At the HSE06 level, Sr-site Sm in SrSc₂Se₄O₁₂ (P-1, triclinic) (remark: 4f levels left out) shows a transition level ε(+/−) measured from the VBM of 3.39 eV, a transition level ε(+/−) measured down from the CBM of 2.24 eV, a transition level ε(−/3−) measured from the VBM of 4.03 eV and a transition level ε(−/3−) measured down from the CBM of 1.59 eV.
At the r2SCAN+rVV10 with HSE06 band edges level, a Se-on-In antisite defect in InScSe₂ (R3m, rhombohedral) (under the most favorable growth conditions for the defect) shows an energy of formation for net charge 0 with the electron chemical potential at the VBM of 1.65 eV and an energy of formation for net charge -1 with the electron chemical potential at the VBM of 1.65 eV.
At the r2SCAN with HSE06 band edges level, the H interstitial in IrPS (P2₁3, cubic) (under the most favorable growth conditions for the defect) shows an energy of defect formation with the Fermi level at the gap centre of 1.97 eV.
According to HSE06, the (110) surface of antiperovskite Ca3BiN (Pm-3m) (ending in half a plane of Ca over CaBiN, from the bulk band edges) has an E_vac − E_VBM of 1.97 eV.